Calculated properties

HZO, neutral vacancy on the O sublattice (V_O) (on the site with bonds of Zr 2.03, Hf 2.13, Zr 2.16 Å), ordered ferroelectric, q=0 by RPA+ on r2SCAN's orbitals (remark: this method missed its lab check) → defect formation energy (reference: ½ O₂, isolated molecule) 6.71 eV